First-principles data

DD-r2SCANH predicts that a neutral nitrogen self-interstitial in monoclinic GaIn6ScN8 in C2/m (supercell of 32 atoms) has a calculated largest gap near E_F of 1.086 eV, a calculated HOMO-LUMO gap of 1.086 eV, a total magnetic moment per cell of 1 μ_B and a largest on-site spin moment of 0.233 μ_B. r²SCAN gives monoclinic Ga3In4BP8 in P2 an a-axis lattice constant of 5.541 angstrom, a cell parameter along the b axis of 11.18 angstrom and a cell length c of 5.566 angstrom. GGA-PBEsol gives Y2Mn2Ga2B in C2/m an E_form of -0.39 eV/atom. r²SCAN predicts that substitutional ruthenium on the silicon site in thortveitite-type yttrium disilicate (sublattice concentration 1/6) has a substitution energy of 8.15 eV. LDA predicts that the (100) surface of PbBiO2F in P21/m (12.3 Å film) has an E_vac − E_VBM of 5.67 eV. r2SCAN+rVV10 predicts that the (100) surface of CoPt2 in I4/mmm (4.0 Å film) has a calculated band-gap energy of 0.00 eV. sX-LDA gives In2Al2P3As in P3m1 a calculated band-gap energy of 1.65 eV. B3LYP predicts that S substituting for O in MgMnC2O6 in R-3 (1 in 18) has a calculated largest gap near E_F of 4.374 eV, a calculated HOMO-LUMO gap of 4.374 eV, a total magnetic moment per cell of 15 μ_B and a largest on-site spin moment of 4.607 μ_B.